| compound | space group | theory | total magnetic moment per atom [Bohr magnetons per atom] |
|---|---|---|---|
| Zr4P3Cl2 | P-3m1 | rev-vdW-DF2 | 0.0 |
| trigonal Be4B | P-3m1 | r2SCAN | 0.0 |
| orthorhombic Pt2IrNi2Y | Cmmm | r2SCAN | 0.0 |
| trigonal Ba3H4S5 | P-3m1 | HSE06+D3 | 0.0 |